Simulation summary

Formula  Symmetry  Case  Theory  Remark  Result
AgTiS2  R3m  -  SevenNet-l3i5 (machine-learned potential)  without LO-TO splitting  ω_max(Γ) 333 cm⁻¹
ScNbC2  R-3m  -3% biaxial strain in the (11-20) plane  PET-OMat-S (machine-learned potential)  -  strain-induced change in total energy 33.87 meV atom⁻¹; avg. in-plane stress (+ = tension) -15.90 GPa